Formula; System; Theory; Remark; Transition-state energy (relative to the separated reactants) [eV]
W(110) (clean surface); "reaction Ru(acac)3 → C15H20O6Ru* + H* (by C-H scission; Ru(acac)3 = tris(acetylacetonato)ruthenium), 1.48 nm² cell"; r2SCAN+rVV10; "this method missed its lab check on barriers; a lower path may exist; crowded by its periodic images"; -5.78